DFT results

Compound & Space group & Case & Method & Remark & Substitutional energy [eV] \\
\hline
Hg$_{5}$MgSeTe$_{5}$ & P1 & Sb incorporated on the Te sublattice (site 2 of 5), 1-in-15 replacement & r2SCAN meta-GGA & - & 1.05 \\
SnHfMg$_{4}$O$_{8}$ & F$\bar{4}$3m & Sb incorporated on the Sn sublattice, 1-in-4 replacement & r²SCAN+D3(BJ) & - & 1.85 \\
Al$_{9}$LaCa$_{2}$ & R$\bar{3}$m & Sr incorporated on the La sublattice, 1-in-4 replacement & HSE06 hybrid DFT & - & 1.08 \\
Al6Ge5 & R-3c & Pd substituting for Ge (4-fold site), 1 in 20 & DFT (PBEsol) & - & 0.04 \\
W$_{3}$V$_{2}$Ta & P4/mmm & Nb incorporated on the W sublattice (next to 8 V and 6 W), 1-in-12 replacement & r2SCAN meta-GGA & - & 0.25 \\
Mg2Rh5GaB2 & P4/mbm & C substituting for B, 1 in 8 & r2SCAN meta-GGA & - & 1.87 \\
ordered In$_{0.2}$Ga$_{0.8}$Sb & I$\bar{4}$ & Si incorporated on the Ga sublattice, 1-in-12 replacement & HSE06 hybrid DFT & doubtful & 1.73 \\
Al$_{2}$NiSr & Cmcm & Tl incorporated on the Al sublattice, 1-in-16 replacement & r²SCAN+rVV10 & - & 0.68 \\
Al$_{4}$Fe$_{3}$ & I4/mmm & Zn incorporated on the Fe sublattice (9-fold site), 1-in-15 replacement & DFT (PBEsol) & - & 0.87 \\
Ba2NbIrO6 & Fm-3m & Rb substituting for Ba, 1 in 6 & r2SCAN meta-GGA & doubtful: two programs disagree under PBEsol & 3.38 \\
MgBaH$_{4}$ & Cmcm & Bi incorporated on the Mg sublattice, 1-in-8 replacement & revTPSS & doubtful: it includes the strain energy of another functional's geometry & 4.23 \\
ordered Sn$_{0.5}$Ge$_{0.25}$Si$_{0.25}$ & P$\bar{6}$m2 & Sb incorporated on the Si sublattice, 1-in-8 replacement & HSE06 hybrid DFT & doubtful & 0.44 \\
YLaMg & I4mm & Cd incorporated on the Mg sublattice, 1-in-9 replacement & r2SCAN meta-GGA & - & -0.51 \\
perovskite zinc metagermanate & Pnma & Mg incorporated on the Ge sublattice, 1-in-8 replacement & HSE06 hybrid DFT & doubtful: it includes the strain energy of another functional's geometry & 2.71 \\
Zr5GeSb3 & P63/mcm & Ga substituting for Ge, 1 in 4 & DFT (PBEsol) & - & 0.21 \\
tetragonal strontium titanate & - & Cd incorporated on the Ti sublattice, 1-in-8 replacement & r²SCAN+rVV10 & - & 10.84 \\